Calculated properties

When a free-standing (001) film of 6 cation layers cut from monoclinic (P21/c) Hf0.5Zr0.5O2 (Hf and Zr in alternate planes, with 3 H2O taken up on each face per 27 Å² cell) is calculated with r²SCAN+rVV10 (remark: not checked against measurements; some molecules are loosely bound and turn easily; sensitive to the arrangement of H), the average partial charge (Bader) on H2O attached to 1 cation on the face where the vacuum level is lower is -0.03 e.